Compound & Case & Functional & Remark & Result \\
\hline
•Si≡C_3 centre near the polar-face 4H-SiC/SiO2 interface & 0.8 Å into the 4H-SiC from interface 1, the Si face, (0001), of 4H-SiC against SiO2, total charge 0, reaction: Si• + HF → Si-F + H & r2SCAN + harmonic transition-state theory & one path at one site in one model; the released atom ends up bonded, not free; more than one step, with one saddle converged; only H's modes are counted; no tunnelling; not checked against measurements & kinetic isotope effect on the forward rate, hydrogen over deuterium (at 125 °C) 5.6; kinetic isotope effect on the forward rate, hydrogen over deuterium (at 400 °C) 2.8; kinetic isotope effect on the reverse rate, hydrogen over deuterium (at 125 °C) 3.1; kinetic isotope effect on the reverse rate, hydrogen over deuterium (at 400 °C) 2.0 \\
a Si dangling bond (backed by three O) near the interface of SiO2 on Si0.5Ge0.5(001) strained to Si & 3.6 Å into the amorphous SiO2 from interface 2, total charge 0, reaction: Si• + HF → Si-F + H & r2SCAN + harmonic transition-state theory & one path at one site in one model; the released atom ends up bonded, not free; more than one step, with one saddle converged; only H's modes are counted; no tunnelling; not checked against measurements & kinetic isotope effect on the forward rate, hydrogen over deuterium (at 125 °C) 4.7; kinetic isotope effect on the forward rate, hydrogen over deuterium (at 400 °C) 2.6 \\
O dangling bond (backed by three Hf) near the interface of amorphous HfO2 on monolayer WS2 & 1.4 Å into the amorphous HfO2 from interface 2, total charge 0, reaction: O-H + H′2 → O-H′ + HH′ & r2SCAN+rVV10 + harmonic transition-state theory & one path at one site in one model; more than one step, with one saddle converged; only H's modes are counted; no tunnelling; not checked against measurements & kinetic isotope effect on the forward rate, hydrogen over deuterium (at 125 °C) 2.4; kinetic isotope effect on the forward rate, hydrogen over deuterium (at 400 °C) 2.2; kinetic isotope effect on the reverse rate, hydrogen over deuterium (at 125 °C) 2.4; kinetic isotope effect on the reverse rate, hydrogen over deuterium (at 400 °C) 2.2 \\
a regular In-O bond near the interface of amorphous HfO2 on amorphous In3GaZn2O8 & 2.3 Å into the amorphous In3GaZn2O8 from interface 1, total charge 0, reaction: among the atoms of In-O + HF, a step that breaks O-H and forms O-H & r2SCAN + harmonic transition-state theory & one path at one site in one model; a more direct path may be much lower; only H's modes are counted; no tunnelling; not checked against measurements & kinetic isotope effect on the forward rate, hydrogen over deuterium (at 125 °C) 1.6; kinetic isotope effect on the forward rate, hydrogen over deuterium (at 400 °C) 1.4; kinetic isotope effect on the reverse rate, hydrogen over deuterium (at 125 °C) 1.9; kinetic isotope effect on the reverse rate, hydrogen over deuterium (at 400 °C) 1.6 \\
an O vacancy near the interface of HfO2/SiO2 on Si(001) & 1.6 Å into the amorphous HfO2 from interface 2, the first interface of SiO2 with HfO2, total charge +1, reaction: H in the O vacancy → the vacancy + H on a nearby anion & r2SCAN + harmonic transition-state theory & one path at one site in one model; an end point may not be fully relaxed; only H's modes are counted; no tunnelling; not checked against measurements & kinetic isotope effect on the forward rate, hydrogen over deuterium (at 125 °C) 1.5; kinetic isotope effect on the forward rate, hydrogen over deuterium (at 400 °C) 1.4; kinetic isotope effect on the reverse rate, hydrogen over deuterium (at 125 °C) 3.6; kinetic isotope effect on the reverse rate, hydrogen over deuterium (at 400 °C) 2.3 \\
near-interface N dangling bond back-bonded to three Ga atoms in Al2SiO5/GaN(0001) & 1.0 Å into the GaN from interface 2, the N face, (000-1), of GaN against Al2SiO5, total charge 0, reaction: N• + H2 → N-H + H & r2SCAN + harmonic transition-state theory & one path at one site in one model; only H's modes are counted; no tunnelling; not checked against measurements & kinetic isotope effect on the forward rate, hydrogen over deuterium (at 125 °C) 2.6; kinetic isotope effect on the forward rate, hydrogen over deuterium (at 400 °C) 2.1; kinetic isotope effect on the reverse rate, hydrogen over deuterium (at 125 °C) 2.0; kinetic isotope effect on the reverse rate, hydrogen over deuterium (at 400 °C) 1.7 \\
Si dangling bond back-bonded to two Si and one O near the Al2O3/Si(001) interface & 0.6 Å into the Si from interface 1, the upper (001) face of Si against Al2O3, total charge 0, reaction: Si-H + HF → Si-F + H2 & r2SCAN + harmonic transition-state theory & one path at one site in one model; only H's modes are counted; no tunnelling; not checked against measurements & kinetic isotope effect on the forward rate, hydrogen over deuterium (at 125 °C) 2.3; kinetic isotope effect on the forward rate, hydrogen over deuterium (at 400 °C) 1.8; kinetic isotope effect on the reverse rate, hydrogen over deuterium (at 125 °C) 1.8; kinetic isotope effect on the reverse rate, hydrogen over deuterium (at 400 °C) 1.8 \\
an In dangling bond (backed by two P and one O) near the interface of Al2O3 on In-terminated InP(001) & 0.5 Å into the InP from interface 1, the upper cation-terminated (001) face of InP against Al2O3, total charge +1, reaction: In-H + H in a bond of the channel → bare In + H2 & r2SCAN + harmonic transition-state theory & one path at one site in one model; the bonds that change differ from those named; an end point may not be fully relaxed; the path dips below its start; only H's modes are counted; no tunnelling; not checked against measurements & kinetic isotope effect on the forward rate, hydrogen over deuterium (at 125 °C) 3.3; kinetic isotope effect on the forward rate, hydrogen over deuterium (at 400 °C) 2.1 \\